Calculated properties

[optB88-vdW//r²SCAN+rVV10] bare W(110), reaction Hf(NMe2)4 → C8H23HfN4* + H* (by C-H scission; Hf(NMe2)4 = tetrakis(dimethylamido)hafnium) at a full inhibitor layer of isopropanol (bound by iPrOH → C3H7O* + ½ H2; 4.0 per nm²), 1.48 nm² cell (remark: not checked against measurements; other bonds change too): reaction energy from the separated reactants to the adsorbed products = -0.47 eV
[rev-vdW-DF2] reaction Ru(hfac)2(CO)2* → Ru(hfac)2(CO)* + CO* on Ru(0001), hfac: hexafluoroacetylacetonate (remark: this method puts whole depositions too far uphill): ΔE_r (each adsorbed species calculated separately) = -1.63 eV
[ωB97M-V//r²SCAN+rVV10] OH-terminated a-WO3 (4.1 OH/nm²) as a model for tungsten native oxide, reaction RuO4 → RuO4 (which only trades O with the surface, and is left with no bond to it), 1.46 nm² of surface per supercell (remark: not checked against measurements; a product has no bond to the surface, and might desorb; one patch of a glass that a learned potential made): reaction energy from the separated reactants to the adsorbed products = -0.58 eV
[rev-vdW-DF2] reaction cyclo[C(CHC)CCHCHCH]* → cyclo[CCCHCHCH]* + CHC* on Al-terminated RuAl(100) (remark: not checked against measurements): ΔE_r (each adsorbed species calculated separately) = 0.14 eV